Relaxed structures from a DFT study of Ge on As's site at the Ga core of the Lomer edge dislocation in GaAs (F-43m)

They can include metastable forms and reference structures, such as a clean host or a free molecule. Learned potentials proposed many of the starting structures, and made any amorphous part.

The defect in the dipole's cell (As279Ga280Ge, charge +1), relaxed in r2SCAN:
560
Lattice="19.9079 -20.1493 -2.0116 19.9108 20.1493 1.9971 0 0 16.0337" pbc="T T T"
Ga 19.905 -18.011 -0.008
As 21.979 -16.557 -0.009
As 18.044 -16.509 -0.008
Ga 24.413 -12.28 -0.01
Ga 20.427 -12.249 -0.008
Ga 16.536 -12.139 -0.006
Ga 12.625 -11.975 -0.005
As 26.491 -10.876 -0.011
As 18.523 -10.751 -0.007
As 22.441 -10.81 -0.01
As 10.612 -10.668 -0.004
As 14.632 -10.674 -0.006
Ga 8.629 -6.67 -0.003
Ga 12.595 -6.673 -0.005
Ga 16.501 -6.568 -0.008
Ga 20.38 -6.486 -0.01
Ga 24.385 -6.472 -0.011
Ga 28.472 -6.381 -0.012
Ga 32.579 -6.381 -0.012
As 10.614 -5.358 -0.006
As 6.726 -5.216 -0.002
As 14.506 -5.227 -0.008
As 18.369 -5.052 -0.012
As 22.328 -5.035 -0.01
As 26.363 -4.98 -0.011
As 34.688 -4.979 -0.013
As 30.525 -4.858 -0.012
Ga 9.383 -1.21 0.009
Ga 11.829 -1.248 0.015
Ga 15.782 -0.899 -0.039
Ga 1.511 -0.751 -0.003
Ga 5.517 -0.833 -0.009
Ga 19.738 -0.763 -0.012
Ga 23.752 -0.707 -0.01
Ga 37.305 -0.703 -0.015
Ga 27.83 -0.624 -0.011
Ga 33.223 -0.622 -0.013
As 19.53 -19.409 1.999
Ga 18.273 -15.096 1.997
Ga 22.226 -15.142 1.998
As 20.307 -13.667 1.998
As 24.308 -13.724 2
As 16.465 -13.514 1.999
Ga 18.527 -9.36 1.998
Ga 22.453 -9.369 1.996
Ga 26.496 -9.389 1.997
Ga 30.522 -9.403 1.994
Ga 10.612 -9.328 2
Ga 14.623 -9.33 1.999
As 8.604 -8.011 2.001
As 12.621 -8.012 1.999
As 16.576 -7.932 1.998
As 20.472 -7.904 1.997
As 24.462 -7.93 1.995
As 28.511 -7.879 1.993
Ga 10.613 -4.032 2
Ga 6.839 -3.855 2.001
Ga 14.401 -3.876 1.999
Ga 18.196 -3.653 1.997
Ga 22.153 -3.607 1.995
Ga 26.234 -3.525 1.994
Ga 34.822 -3.523 1.992
Ga 30.528 -3.364 1.993
As 8.793 -2.507 2
As 12.451 -2.525 2
As 5.104 -2.217 2.003
As 16.149 -2.248 1.998
As 20.074 -2.163 1.996
As 24.076 -2.124 1.995
As 36.979 -2.121 1.99
As 28.232 -2.026 1.994
As 32.821 -2.026 1.992
Ga 13.833 1.572 1.999
Ga 7.974 1.931 2.003
Ga 3.952 2.084 2.002
Ga 17.326 2.07 1.997
Ga 21.246 2.135 1.996
Ga 25.151 2.203 1.996
Ga 35.903 2.204 1.99
Ga 28.796 2.683 1.993
Ga 32.254 2.682 1.992
As 6.077 3.5 2.001
Ge 9.936 3.529 2.003
As 15.175 3.536 1.999
As 19.177 3.6 1.997
As 23.099 3.642 1.996
As 26.779 3.938 1.994
As 34.272 3.937 1.992
As 30.525 4.282 1.993
Ga 8.576 7.739 1.999
Ga 12.627 7.718 1.999
Ga 16.709 7.872 1.998
Ga 20.706 7.904 1.997
Ga 24.597 8.012 1.995
Ga 28.509 8.175 1.994
As 10.609 9.239 2
As 14.625 9.262 1.999
As 18.689 9.337 1.998
As 22.611 9.401 1.996
As 26.503 9.476 1.995
Ga 24.642 13.591 1.995
Ga 16.759 13.679 1.999
Ga 20.768 13.673 1.997
As 18.816 15.119 1.997
As 22.779 15.111 1.996
Ga 19.931 -18.007 4.001
As 22.024 -16.566 4.001
As 18.06 -16.511 4.001
Ga 24.416 -12.277 4.007
Ga 20.429 -12.247 4.003
Ga 16.537 -12.139 4.003
Ga 12.626 -11.975 4.004
As 26.495 -10.876 4.003
As 18.524 -10.75 4.003
As 22.442 -10.809 4.002
As 10.612 -10.668 4.005
As 14.632 -10.674 4.003
Ga 8.63 -6.67 4.006
Ga 12.595 -6.673 4.004
Ga 16.501 -6.567 4.005
Ga 20.38 -6.486 4.002
Ga 24.385 -6.472 4
Ga 28.473 -6.381 3.998
Ga 32.58 -6.381 3.997
As 10.614 -5.358 4.006
As 6.726 -5.216 4.005
As 14.506 -5.227 4.006
As 18.369 -5.052 4.006
As 22.328 -5.035 4.001
As 26.363 -4.979 3.999
As 34.688 -4.979 3.996
As 30.526 -4.858 3.997
Ga 9.384 -1.21 3.991
Ga 11.83 -1.246 3.984
Ga 15.785 -0.9 4.036
Ga 1.512 -0.751 4.01
Ga 5.517 -0.833 4.014
Ga 19.738 -0.762 4.004
Ga 23.753 -0.706 4.001
Ga 37.306 -0.703 3.995
Ga 27.83 -0.624 3.998
Ga 33.224 -0.622 3.996
As 7.691 0.522 4.004
As 3.64 0.684 4.012
As 17.608 0.676 4.013
As 21.617 0.739 4.004
As 25.638 0.816 4.001
As 35.415 0.816 3.995
As 29.283 1.346 3.998
As 31.768 1.346 3.997
Ga 6.343 4.915 4.017
Ga 14.844 4.926 4.046
Ga 18.899 5.012 4.009
Ga 22.86 5.055 4.002
Ga 26.682 5.309 3.999
Ga 34.363 5.308 3.996
Ga 30.523 5.58 3.997
As 8.522 6.238 4.011
As 12.65 6.215 4.011
As 16.806 6.421 4.006
As 20.823 6.482 4.003
As 24.669 6.636 4
As 28.515 6.842 3.999
As 32.53 6.842 3.997
Ga 14.64 10.756 4.004
Ga 18.686 10.784 4.003
Ga 22.612 10.794 4
Ga 26.513 10.821 3.999
As 16.674 12.218 4.003
As 24.563 12.223 3.999
As 12.627 12.27 4.004
As 20.668 12.25 4.001
Ga 18.999 16.55 4.002
Ga 22.968 16.521 4
As 21.077 17.995 4.001
As 13.589 0.439 4.089
Ga 10.594 4.677 4.091
As 19.541 -19.406 6.006
Ga 18.282 -15.095 6.005
Ga 22.246 -15.142 6.005
As 20.319 -13.672 6.005
As 24.337 -13.738 6.004
As 16.47 -13.516 6.007
Ga 18.527 -9.36 6.008
Ga 22.453 -9.368 6.007
Ga 26.498 -9.388 6.009
Ga 10.612 -9.327 6.009
Ga 14.622 -9.33 6.008
As 8.605 -8.01 6.011
As 12.621 -8.012 6.009
As 16.575 -7.932 6.009
As 20.471 -7.904 6.008
As 24.463 -7.93 6.005
As 28.513 -7.878 6.002
Ga 10.612 -4.019 6.005
Ga 6.844 -3.852 6.006
Ga 14.383 -3.864 6.007
Ga 18.194 -3.652 6.016
Ga 22.149 -3.604 6.005
Ga 26.233 -3.524 6.003
Ga 34.823 -3.523 6.001
Ga 30.528 -3.363 6.001
As 8.791 -2.494 5.998
As 12.439 -2.502 6.005
As 16.145 -2.254 6.043
As 5.104 -2.22 6.016
As 20.07 -2.16 6.011
As 24.073 -2.123 6.006
As 36.98 -2.121 6
As 28.231 -2.025 6.003
As 32.822 -2.025 6.001
Ga 8.143 1.9 6.006
Ga 13.081 1.939 6.032
Ga 4.025 2.092 6.012
Ga 17.214 2.089 6.012
Ga 21.211 2.142 6.006
Ga 25.138 2.204 6.004
Ga 35.912 2.205 5.999
Ga 28.792 2.683 6.002
Ga 32.256 2.683 6.001
As 10.619 3.094 6.03
As 6.214 3.467 6.013
As 15.025 3.468 6.022
As 19.116 3.585 6.009
As 23.079 3.639 6.006
As 26.772 3.936 6.003
As 34.276 3.936 6.001
As 30.524 4.28 6.001
Ga 8.582 7.739 6.031
Ga 12.641 7.724 6.016
Ga 16.717 7.874 6.012
Ga 20.708 7.905 6.008
Ga 24.599 8.013 6.004
Ga 28.51 8.175 6.003
As 10.615 9.239 6.009
As 14.634 9.268 6.01
As 18.693 9.34 6.008
As 22.613 9.402 6.005
As 26.504 9.477 6.004
Ga 24.642 13.591 6.003
Ga 16.76 13.679 6.007
Ga 20.768 13.673 6.006
As 18.816 15.119 6.006
As 22.779 15.111 6.005
Ga 19.938 -18.005 8.009
As 22.032 -16.566 8.008
As 18.064 -16.511 8.009
Ga 24.426 -12.284 8.007
Ga 20.433 -12.249 8.009
Ga 16.539 -12.14 8.011
Ga 12.626 -11.975 8.012
As 26.509 -10.888 8.006
As 18.526 -10.753 8.01
As 22.449 -10.815 8.007
As 10.612 -10.669 8.013
As 14.633 -10.675 8.011
Ga 8.631 -6.667 8.014
Ga 12.592 -6.67 8.012
Ga 16.494 -6.563 8.011
Ga 20.377 -6.484 8.013
Ga 24.382 -6.467 8.007
Ga 28.473 -6.38 8.006
Ga 32.58 -6.38 8.005
As 10.613 -5.35 8.011
As 6.727 -5.214 8.011
As 14.499 -5.221 8.012
As 18.365 -5.052 8.019
As 22.324 -5.032 8.009
As 26.362 -4.978 8.007
As 34.689 -4.978 8.005
As 30.526 -4.857 8.005
Ga 9.391 -1.231 8.011
Ga 11.826 -1.231 8.012
Ga 5.535 -0.825 8.016
Ga 15.69 -0.823 8.017
Ga 1.524 -0.747 8.016
Ga 19.709 -0.75 8.011
Ga 23.74 -0.702 8.008
Ga 37.312 -0.701 8.003
Ga 27.826 -0.622 8.007
Ga 33.226 -0.621 8.005
As 7.735 0.528 8.017
As 13.487 0.527 8.015
As 3.661 0.692 8.017
As 17.568 0.689 8.014
As 21.597 0.742 8.01
As 25.63 0.817 8.009
As 35.421 0.817 8.003
As 29.281 1.346 8.006
As 31.767 1.345 8.005
Ga 10.623 4.631 8.025
Ga 6.391 4.911 8.016
Ga 14.839 4.921 8.023
Ga 18.893 5.012 8.013
Ga 22.856 5.055 8.01
Ga 26.681 5.309 8.007
Ga 34.367 5.308 8.005
Ga 30.524 5.58 8.005
As 8.578 6.207 8.012
As 12.655 6.212 8.014
As 16.803 6.416 8.013
As 20.819 6.48 8.01
As 24.667 6.635 8.008
As 28.515 6.841 8.007
As 32.532 6.841 8.005
Ga 10.617 10.746 8.014
Ga 14.643 10.758 8.014
Ga 18.689 10.786 8.012
Ga 22.613 10.795 8.009
Ga 26.515 10.822 8.008
As 16.677 12.22 8.012
As 24.564 12.223 8.007
As 12.629 12.271 8.013
As 20.67 12.252 8.01
Ga 19 16.55 8.011
Ga 22.967 16.519 8.011
As 21.079 17.996 8.011
As 19.541 -19.406 10.013
Ga 18.282 -15.096 10.013
Ga 22.246 -15.142 10.011
As 20.319 -13.672 10.012
As 24.337 -13.738 10.01
As 16.47 -13.516 10.014
Ga 18.524 -9.359 10.013
Ga 22.454 -9.369 10.009
Ga 26.496 -9.387 10.002
Ga 10.611 -9.327 10.017
Ga 14.62 -9.329 10.015
As 8.605 -8.008 10.018
As 12.618 -8.011 10.016
As 16.572 -7.931 10.014
As 20.472 -7.907 10.012
As 24.461 -7.929 10.007
As 28.512 -7.878 10.009
Ga 10.614 -4.021 10.017
Ga 6.841 -3.858 10.018
Ga 14.383 -3.861 10.016
Ga 18.17 -3.629 10.014
Ga 22.141 -3.601 10.012
Ga 26.229 -3.522 10.01
Ga 34.824 -3.522 10.009
Ga 30.527 -3.363 10.01
As 8.787 -2.504 10.017
As 12.439 -2.503 10.017
As 5.111 -2.215 10.02
As 16.115 -2.219 10.015
As 20.058 -2.154 10.014
As 24.067 -2.121 10.012
As 36.983 -2.12 10.007
As 28.228 -2.025 10.011
As 32.823 -2.025 10.009
Ga 8.168 1.912 10.019
Ga 13.049 1.916 10.016
Ga 4.039 2.096 10.02
Ga 17.189 2.1 10.014
Ga 21.201 2.145 10.013
Ga 25.134 2.205 10.013
Ga 35.915 2.206 10.007
Ga 28.792 2.683 10.01
Ga 32.256 2.683 10.009
As 10.614 3.101 10.019
As 6.228 3.468 10.018
As 14.998 3.465 10.016
As 19.105 3.584 10.014
As 23.073 3.638 10.013
As 26.77 3.935 10.011
As 34.277 3.935 10.009
As 30.524 4.28 10.01
Ga 8.598 7.716 10.016
Ga 12.637 7.722 10.017
Ga 16.715 7.872 10.015
Ga 20.707 7.904 10.014
Ga 24.598 8.012 10.012
Ga 28.509 8.174 10.011
As 10.616 9.238 10.017
As 14.632 9.265 10.016
As 18.692 9.339 10.015
As 22.613 9.401 10.013
As 26.504 9.476 10.012
Ga 24.645 13.593 10.011
Ga 16.761 13.68 10.016
Ga 20.769 13.673 10.015
As 18.818 15.12 10.015
As 22.78 15.11 10.015
Ga 19.931 -18.007 12.017
As 22.023 -16.566 12.015
As 18.06 -16.511 12.017
Ga 24.416 -12.278 12.007
Ga 20.428 -12.248 12.014
Ga 16.536 -12.139 12.018
Ga 12.625 -11.975 12.019
As 26.493 -10.873 12.006
As 18.523 -10.751 12.016
As 22.442 -10.81 12.013
As 10.612 -10.668 12.021
As 14.631 -10.674 12.018
Ga 8.63 -6.667 12.023
Ga 12.592 -6.67 12.02
Ga 16.494 -6.564 12.018
Ga 20.377 -6.485 12.012
Ga 24.383 -6.471 12.012
Ga 28.472 -6.381 12.013
Ga 32.58 -6.381 12.013
As 10.612 -5.351 12.023
As 6.727 -5.215 12.025
As 14.5 -5.223 12.019
As 18.365 -5.052 12.008
As 22.325 -5.034 12.014
As 26.362 -4.979 12.014
As 34.688 -4.979 12.013
As 30.525 -4.858 12.013
Ga 9.391 -1.231 12.023
Ga 11.826 -1.231 12.022
Ga 5.535 -0.825 12.023
Ga 15.69 -0.822 12.013
Ga 1.524 -0.746 12.024
Ga 19.708 -0.75 12.016
Ga 23.74 -0.702 12.016
Ga 37.312 -0.701 12.011
Ga 27.825 -0.622 12.015
Ga 33.225 -0.621 12.013
As 7.735 0.529 12.021
As 13.485 0.527 12.017
As 3.661 0.692 12.023
As 17.568 0.689 12.014
As 21.597 0.742 12.016
As 25.629 0.817 12.016
As 35.42 0.817 12.011
As 29.281 1.346 12.014
As 31.767 1.345 12.013
Ga 10.622 4.632 12.012
Ga 6.391 4.912 12.02
Ga 14.838 4.921 12.009
Ga 18.892 5.012 12.016
Ga 22.856 5.055 12.017
Ga 26.68 5.309 12.015
Ga 34.367 5.308 12.012
Ga 30.524 5.58 12.014
As 8.577 6.208 12.02
As 12.654 6.213 12.019
As 16.802 6.416 12.018
As 20.819 6.48 12.018
As 24.667 6.635 12.016
As 28.515 6.841 12.015
As 32.532 6.84 12.013
Ga 10.617 10.746 12.019
Ga 14.643 10.758 12.018
Ga 18.688 10.785 12.018
Ga 22.614 10.796 12.016
Ga 26.515 10.823 12.015
As 16.677 12.219 12.019
As 24.566 12.225 12.016
As 12.629 12.271 12.02
As 20.669 12.25 12.018
Ga 22.972 16.523 12.018
Ga 19.003 16.551 12.019
As 21.083 17.998 12.018
As 19.53 -19.409 14.02
Ga 18.273 -15.096 14.021
Ga 22.225 -15.142 14.017
As 20.306 -13.667 14.019
As 24.307 -13.724 14.014
As 16.464 -13.514 14.022
Ga 18.526 -9.36 14.021
Ga 22.452 -9.368 14.018
Ga 26.495 -9.389 14.014
Ga 30.522 -9.403 14.016
Ga 10.611 -9.327 14.025
Ga 14.621 -9.331 14.022
As 8.604 -8.01 14.026
As 12.62 -8.012 14.023
As 16.575 -7.933 14.021
As 20.471 -7.904 14.019
As 24.461 -7.93 14.017
As 28.51 -7.879 14.017
Ga 10.611 -4.02 14.028
Ga 6.844 -3.853 14.03
Ga 14.382 -3.865 14.024
Ga 18.193 -3.652 14.012
Ga 22.149 -3.605 14.018
Ga 26.232 -3.524 14.018
Ga 34.822 -3.523 14.017
Ga 30.528 -3.364 14.017
As 8.79 -2.494 14.035
As 12.439 -2.503 14.028
As 16.143 -2.253 13.988
As 5.104 -2.22 14.023
As 20.069 -2.161 14.016
As 24.073 -2.123 14.018
As 36.98 -2.121 14.015
As 28.23 -2.026 14.018
As 32.822 -2.026 14.016
Ga 8.144 1.902 14.031
Ga 13.078 1.941 14.001
Ga 4.025 2.092 14.028
Ga 17.212 2.09 14.016
Ga 21.21 2.142 14.02
Ga 25.138 2.204 14.021
Ga 35.912 2.205 14.015
Ga 28.792 2.683 14.019
Ga 32.256 2.683 14.017
As 10.616 3.098 14.01
As 6.214 3.467 14.023
As 15.023 3.469 14.01
As 19.115 3.585 14.02
As 23.078 3.639 14.021
As 26.772 3.936 14.019
As 34.276 3.935 14.017
As 30.524 4.28 14.018
Ga 8.578 7.744 14
Ga 12.639 7.724 14.018
Ga 16.716 7.874 14.019
Ga 20.708 7.905 14.02
Ga 24.599 8.013 14.019
Ga 28.509 8.175 14.018
As 10.614 9.24 14.023
As 14.633 9.268 14.022
As 18.693 9.34 14.022
As 22.613 9.402 14.02
As 26.504 9.477 14.019
Ga 24.644 13.592 14.021
Ga 16.759 13.678 14.024
Ga 20.768 13.672 14.022
As 18.816 15.119 14.022
As 22.779 15.11 14.02
As 13.584 0.441 15.942
Ga 10.58 4.685 15.949
As 7.691 0.523 16.033
As 3.639 0.683 16.027
As 17.607 0.676 16.014
As 21.616 0.738 16.022
As 25.638 0.815 16.024
As 35.415 0.816 16.018
As 29.283 1.345 16.023
As 31.767 1.345 16.021
Ga 6.342 4.917 16.018
Ga 14.841 4.926 15.986
Ga 18.898 5.012 16.02
Ga 22.86 5.055 16.024
Ga 26.681 5.309 16.023
Ga 34.363 5.308 16.021
Ga 30.523 5.58 16.022
As 8.516 6.246 16.016
As 12.646 6.215 16.022
As 16.804 6.42 16.025
As 20.822 6.482 16.025
As 24.668 6.636 16.024
As 28.515 6.842 16.023
As 32.53 6.842 16.021
Ga 14.639 10.756 16.028
Ga 18.686 10.784 16.027
Ga 22.612 10.794 16.025
Ga 26.514 10.821 16.024
As 16.674 12.218 16.028
As 24.563 12.222 16.025
As 12.627 12.27 16.029
As 20.668 12.25 16.026
Ga 18.999 16.549 16.026
Ga 22.967 16.519 16.024
As 21.078 17.995 16.023
